Computed values

According to r2SCAN+rVV10, the (021) monoclinic Cu2SiTe3 surface (Cc, monoclinic) (Te termination above Cu, Te and Si, from the bulk band edges) has an ionization potential of 4.41 eV.

At the r2SCAN meta-GGA level, the (10-110) rhombohedral BaC2O2N2 surface (R-3c, rhombohedral) (O termination above N, from the bulk band edges) shows an ionization potential of 6.25 eV.